Calculated properties

Formula, Case, Theory, Remark, Band position (harmonic approximation) [cm^-1]
α-cristobalite SiO2(101) with 4.9 single silanols per nm², "band of the C-C stretch of CH2 bonded to C and Si (mixed with the C-C stretch of CH3 bonded to C; rock of CH3 bonded to C; one mode per cell) at the reacting site after the step O-H* + Si(nPr)Cl3 → O-Si(nPr)Cl2* + HCl, 1.6 nm² cell", rev-vdW-DF2, such values missed their lab check in r2SCAN+rVV10; the product may have lower forms, 887